Computed values

crystal	symmetry	system	theory	remark	log10 of the solubility in Cl atoms per host atom (100 °C)	log10 of the solubility in Cl atoms per host atom (400 °C)	log10 of the solubility in Cl atoms per host atom (800 °C)
PtAl2	Fm-3m	interstitial Cl, Cl takes a site of Pt and pushes that atom out, under 1 bar each of HCl and H2, if no compound forms	DFT (r2SCAN)	not checked against measurements; the lowest interstitial has a host atom off its site, which may take a high barrier to reach; in the undisturbed crystal it would dissolve less, bind to vacancies much more strongly and perhaps move faster	-22.4	-14.1	-10.2
ZrSi2	Cmcm	interstitial Cl atom, Cl takes a site of Si and pushes that atom out, under 1 bar each of HCl and H2, if no compound forms	RPBE on rescaled r²SCAN geometries	not checked against measurements	-72.5	-42.3	-28.1
Ti	P6_3/mmc	Cl at a vacancy trap site, vacancies in equilibrium, under 1 bar of Cl2, if no compound forms	DFT (r2SCAN)	not checked against measurements	-11.3	-8.0	-6.3
Au	Fm-3m	Cl at a vacancy trap site, vacancies in equilibrium, under 1 bar each of HCl and H2, if no compound forms	RPBE on rescaled r²SCAN geometries	not checked against measurements	-34.3	-20.9	-14.6